{"compound": "MoCl5 adsorbed on Al-precovered Mo(321) with 5.4 Al atoms per nm²", "system": "1.11 nm² cell", "method": "RPBE//rev-vdW-DF2", "remark": "the same calculation in rev-vdW-DF2 missed its lab check on clean surfaces; it may split as it lands; an adsorbed state may be short-lived; the clean surface was searched harder than the layer", "change in adsorption energy from the clean surface (positive if weaker) [eV]": 1.88}
{"compound": "Ru(acac)2(CO)2 adsorbed on Ru(0001) precovered with 13.2 Al per nm²", "system": "1.59 nm² cell, acac: acetylacetonate", "method": "optB88-vdW//rev-vdW-DF2", "remark": "the same calculation in rev-vdW-DF2 missed its lab check on clean surfaces; the surface itself rearranges; the search may have missed a lower arrangement of the layer; it binds differently on the clean surface", "change in adsorption energy from the clean surface (positive if weaker) [eV]": -0.93}
{"compound": "OH adsorbed on Ir(211) precovered with 1.6 (Cp) per nm²", "system": "1.82 nm² cell", "method": "rev-vdW-DF2", "remark": "this method missed its lab check on clean surfaces; the clean surface's cell may differ in width", "change in adsorption energy from the clean surface (positive if weaker) [eV]": 0.11}
{"compound": "RhCl(PF3)2 adsorbed on Rh(211) precovered with 7.9 NH per nm²", "system": "1.78 nm² cell", "method": "rev-vdW-DF2", "remark": "this method missed its lab check on clean surfaces; an adsorbed state may be short-lived; it may split as it lands; a bond is so stretched that an adsorbate may be little more than its pieces", "change in adsorption energy from the clean surface (positive if weaker) [eV]": 1.76}